Computed values

Crystal; Symmetry; Theory; Density [g/cm³]; Mean distance to the nearest neighbour [Å]; Lattice constant a [Å]; Lattice constant c [Å]; Mean distance from the Li site to its 6 nearest neighbours [Å]
AgLiCl2; R-3m; PBEsol; 4.157; 2.613; 3.729; 18.48; 2.577